Kwant, on bands from HSE06 with spin-orbit coupling run on AlSiP [R3m], plane: (1 0 1), donors: 5, acceptors: 5, bias: 2, permittivity: 27.4 (remark: for an indirect gap, without phonons, with a chosen permittivity of 27.4) finished: reverse tunneling current at VR = 2 V = -1.07 log₁₀ of A/cm²